Computed values

When a neutral Mg-on-Ag antisite (site 1 of 3) in Sr2MgAg4Ga3 (space group P-4m2) (30-atom cell, from the pure elements) is calculated with r2SCAN+D3(BJ)-ATM, the formation energy is -0.04 eV.

When a (11-20)-oriented surface of AlGa3P2Sb2 (space group P3m1, No. 156) (8.2 Å thick film) is calculated with r2SCAN, the γ_surf is 0.46 J/m^2.

When FrKI2 (space group R-3m) is calculated with PBEsol, the average volume per atom is 50.4 Å3/atom.

When Al2AsN (space group Cm) is calculated with r2SCAN, the strong-absorption onset (α = 10 μm⁻¹) is 3.113 eV, the R at 589 nm is 25.62 %, the index of refraction n for 589 nm light is 3.050, the extinction coefficient k at 589 nm is 0.000, the index of refraction n for 193 nm light is 2.062 and the extinction coefficient k at 193 nm is 2.081.

We ran r2SCAN on the Pt_{Co} defect in cubic Laves phase Co2Hf (1-in-16 replacement) and found that its energy of substitution is -0.98 eV.

We ran TASK on a (010)-oriented surface of AlInBP3 (space group Imm2, No. 44) (9.2 Å thick film) and found that its conduction band minimum below the vacuum level is 4.80 eV.

We ran TM on the I_{Se} defect in Sc5PSe4 (space group I4/m, No. 87) (1-in-12 replacement) and found that its DOS near EF (about ±0.4 eV) is 0.506 states/eV per atom.

We ran PBEsol on BaCaC2O6 (space group P21/m) and found that its theoretical smallest direct gap is 4.723 eV.

When B2 AlIr is calculated with mBEEF, the DOS near EF (about ±0.4 eV) is 0.326 states/eV per atom.

When the (010) surface of Cs2TlAs (space group P21/m) (5.0 Å film) is calculated with r2SCAN, the ionization energy is 1.57 eV.

When the O_{S} defect (site 1 of 2) in Cu2MgSiS3Se (space group Cm, No. 8) (1-in-15 replacement) is calculated with BEEF-vdW (remark: doubtful: it includes the strain energy of another functional's geometry), the energy of substitution is -1.95 eV.

When the Bi_{Se} defect (site 1 of 3) in Hg4CdSe3Te2 (space group C2, No. 5) (1-in-9 replacement) is calculated with LDA (remark: doubtful: it includes the strain energy of another functional's geometry), the energy of substitution is 1.28 eV.

In the lab, undoped BN (hexagonal, P63/mmc) shows a band gap of 6.4 eV (approximate). When a Zn substitutional on B in h-boron nitride (space group P6$_{3}$/mmc, No. 194) (sublattice concentration 1/24) is calculated with HSE06, the theoretical largest energy gap near the Fermi level is 3.886 eV, the theoretical ε(lowest unoccupied) − ε(highest occupied) is 0.000 eV, the net spin magnetization integrated over the cell is 1 μ_B and the maximum local spin moment is 0.197 μ_B.

We ran SevenNet-0 (machine-learned potential) on KTlLiRhF6 (space group F-43m) and found that its formation energy from the elements is -2.17 eV/atom.

When Cd7ZnS7Te (space group R3m) is calculated with r2SCAN, the unit-cell edge length a is 4.164 Å and the lattice parameter c is 82.21 Å.

We ran r2SCAN on Pt4Co3W2 (space group C2/m, No. 12) (remark: doubtful: it includes the strain energy of another functional's geometry) and found that its formation energy from the elements is -0.15 eV/atom.

We ran HSE12s on the Ga_{Si} defect in Pt4Ca3Si2 (space group C2/m, No. 12) (1-in-6 replacement) and found that its DOS near EF (about ±0.4 eV) is 0.381 states/eV per atom.

When Au substituting for Cu in Y2Rh3Cu (space group R-3m) (1 in 4) is calculated with optB88-vdW (remark: doubtful: it includes the strain energy of another functional's geometry), the energy of substitution is -0.20 eV.

When IrRb4O4 (space group C2/m, No. 12) is calculated with r2SCAN (remark: doubtful), the orientationally averaged effective hole mass (harmonic average) is 7.487 m0.

When the Cd_{Zn} defect (site 2 of 4) in Zn7BeTe8 (space group Amm2, No. 38) (1-in-14 replacement) is calculated with AM05 (remark: doubtful: it includes the strain energy of another functional's geometry), the energy of substitution is 0.05 eV.

We ran HSE06 on Au4TaZr15C8As4 (space group P3m1, No. 156) and found that its DOS near EF (about ±0.4 eV) is 0.412 states/eV per atom.

When Bi4Te3SeS2 (space group Cm, No. 8) is calculated with HSE06+D3, the theoretical energy gap is 0.73 eV.

We ran PBEsol on the neutral Cd_{i} defect in Cd2CaCs2Te4 (space group C2/m, No. 12) (36-atom supercell, referenced to the pure elements) (remark: doubtful: it relaxed to a cell whose proportions differ from the given one's by over 8%) and found that its formation energy is 1.37 eV.

We ran PBEsol+DMFT on MnCaCs2F6 (space group Fm-3m, No. 225) and found that its maximum dynamically screened moment of a d shell in the paramagnetic state is 4.924 μ_B and its largest unscreened (instantaneous) d-shell local moment is 4.932 μ_B.

We ran PBEsol on Hg2Cd3Se3S2 (space group Cm, No. 8) and found that its formation energy from the elements is -0.42 eV/atom.

When a (100)-oriented surface of Al2GaBN4 (space group I-4, No. 82) (8.5 Å thick film) is calculated with PBEsol (remark: doubtful: a missing or small moment may come from starting with too little spin, or none), the γ_surf is 4.72 J/m^2.

When a (100)-oriented surface of Zn6S5Te (space group C2, No. 5) (11.6 Å thick film) is calculated with r2SCAN, the conduction band minimum below the vacuum level is 3.49 eV.

When a (110)-oriented surface of GaNiRhMn (space group F-43m, No. 216) (8.3 Å thick film) is calculated with PBEsol+DMFT, the theoretical energy gap is 0.00 eV.

When a (010)-oriented surface of Hg3S2Te (space group Cc, No. 9) (13.0 Å thick film) is calculated with HSEsol, the ionization energy is 5.72 eV.

When a (100)-oriented surface of CoFeTa4 (space group I422, No. 97) (9.0 Å thick film) is calculated with PBEsol, the γ_surf is 3.22 J/m^2.

We ran PBEsol on NiCo2Hf3Si3 (space group P3m1, No. 156) and found that its average volume per atom is 15.9 Å3/atom.

We ran HSE06+D3 on a sheet of SnPt3S2Se6 (space group Pm) (1 layer) and found that its theoretical energy gap is 1.69 eV.